{"formula": "BaZnAsF", "sg": "P4/nmm", "xc": "HSE06", "volume [Å³ per atom]": 21.6}
{"formula": "Y₆CN₂", "sg": "C2/m", "xc": "Meep, on r²SCAN+rVV10", "wire-grid extinction ratio at 365 nm [dB]": 14.1, "wire-grid transmittance at 365 nm [%]": 70}
{"formula": "ZrIrGe", "sg": "Pnma", "xc": "r2SCAN", "formation energy [eV per atom]": -0.97}
{"formula": "CaMg₂P₂", "sg": "P3̄m1", "xc": "HSE06", "formation energy [eV per atom]": -1.08}
{"formula": "NdSc(PO₄)₂", "sg": "I4̄m2", "xc": "HSE06", "density [g/cm³]": 4.41, "energy above competing phases [meV/atom]": 61}
{"formula": "tetragonal PbTiO₃", "sg": "P4mm", "xc": "r2SCAN", "density [g/cm³]": 7.60, "energy above competing phases [meV/atom]": -27, "cohesive energy [eV/atom]": 5.75, "experimental value": "density = 7.96 g/cm³"}
{"formula": "Fe₅Co₄", "sg": "I4/mmm", "xc": "r2SCAN", "formation energy [eV per atom]": -0.20}
{"formula": "CaCd3O4", "sg": "Cmmm", "xc": "DD-RSH-CAM with spin-orbit coupling", "theoretical band gap [eV]": 2.35}
{"formula": "AgTe₅(001) surface", "sg": "Cmcm", "xc": "r²SCAN+rVV10", "work function [eV]": 5.05}
{"formula": "Cu₂HgGeSeS₃", "sg": "Cm", "case": "gap: own, wavelength: 589, thickness: 500", "xc": "r²SCAN with independent particles and r²SCANh's gap, where absorption reaches 1 per μm", "photon energy at which absorption reaches 1 per μm [eV]": 0.88}
{"formula": "Sr₃(BO₃)₂", "sg": "Pnnm", "xc": "r2SCAN", "density [g/cm³]": 3.95, "energy above competing phases [meV/atom]": 59, "cohesive energy [eV/atom]": 6.20}
{"formula": "Zn2TeS", "sg": "I-42d", "case": "temperature: 300", "xc": "Boltzmann equation in r²SCAN+rVV10", "mean lattice thermal conductivity at 300 K by the Boltzmann equation in r2SCAN [W/(m K)]": 13.89, "lattice thermal conductivity in its worst direction at 300 K by the Boltzmann equation in r2SCAN [W/(m K)]": 13.87, "ratio of the best direction's lattice thermal conductivity to the worst's at 300 K by the Boltzmann equation in r2SCAN": 1.00, "mean width of the phonons, as a share of their frequency, at 300 K by the Boltzmann equation in r2SCAN [%]": 1.30, "share of the lattice thermal conductivity that is tunnelling between modes at 300 K by the Boltzmann equation in r2SCAN [%]": 1.00}
{"formula": "Sm₅Ir₂Tl(103) surface", "sg": "I4/mcm", "xc": "r2SCAN", "surface energy [J/m²]": 1.00}
{"formula": "Fe₂Co₃Si", "sg": "P3̄m1", "xc": "r2SCAN", "bulk modulus [GPa]": 213}
{"formula": "Sc₅Sb₄S", "sg": "C2/m", "xc": "r2SCAN", "theoretical band gap [eV]": 0.00}
{"formula": "ErFe₆Sn₄Ge₂", "sg": "P6/mmm", "xc": "r2SCAN", "remark": "4f moments left out", "largest atomic moment [μB]": 2.71, "magnetisation [T]": 0.00, "size of the spin polarisation at Fermi level [%]": 0.00, "lead of parallel spins over the best other order [meV per magnetic atom]": -17}
{"formula": "Zr₈C₃O₂", "sg": "C2/m", "xc": "r2SCAN", "density [g/cm³]": 6.61, "energy above competing phases [meV/atom]": 75, "cohesive energy [eV/atom]": 7.04, "states at Fermi level [per eV per atom]": 0.50}
{"formula": "MnTi₂O₂(PO₄)₂", "sg": "P2₁/c", "xc": "r²SCAN+U", "remark": "the magnetic order is undecided", "largest atomic moment [μB]": 4.22, "magnetisation [T]": 0.33, "lead of parallel spins over the best other order [meV per magnetic atom]": 0.0}
{"formula": "Mg₂GaCr₃S₈", "sg": "R3̄m", "xc": "r2SCAN", "formation energy [eV per atom]": -1.18}
{"formula": "MgTe", "sg": "F-43m", "xc": "AMSET without the carriers' screening of phonons (r²SCAN's bands fitted to HSE06's, with spin-orbit coupling)", "mobility of electrons at 600 K by AMSET [cm²/(V s)]": 81, "peak power factor with electrons at 600 K by AMSET [μW/(cm K²)]": 9.2, "Seebeck coefficient with 10¹⁹ electrons per cm³ at 600 K by AMSET [μV/K]": -216, "peak figure of merit with electrons at 600 K for an assumed lattice": 0.27, "mobility of electrons at 600 K by AMSET along the second-best axis [cm²/(V s)]": 81, "rate at which polar phonons scatter electrons in the pure crystal at 600 K [per ps]": 96.9}
{"formula": "BaPdPtSb₂", "sg": "I4/mmm", "xc": "r2SCAN", "bulk modulus [GPa]": 84}
{"formula": "NaNdBr₄(100) surface", "sg": "P2/c", "xc": "r²SCAN+rVV10", "surface energy [J/m²]": 0.24}
{"formula": "Cu₁₃Si₂(031) surface", "sg": "P1̄", "xc": "r²SCAN+rVV10", "surface energy [J/m²]": 1.64}
{"formula": "Sc₂SeS₂", "sg": "Immm", "xc": "r2SCAN", "formation energy [eV per atom]": -2.11}